Calculated properties

| formula | space group | method | unsigned error in the DFT E_form relative to RPA [eV/atom] |
|---|---|---|---|
| ScTi3N4 | Cmmm | derived from our DFT code (r²SCAN) and from the RPA on formation and cohesion (on r²SCAN's orbitals) | 0.153 |
| Mg8Pd | I4/mmm | derived from our DFT code (r²SCAN) and from the RPA on formation and cohesion (on r²SCAN's orbitals) | 0.015 |
| Sc2NiS | Cmcm | derived from ABINIT (r²SCAN) and from the RPA on formation and cohesion (on r²SCAN's orbitals) | 0.037 |
| HfPtAl | P-62c | derived from VASP (r²SCAN) and from the RPA on formation and cohesion (on r²SCAN's orbitals) | 0.08 |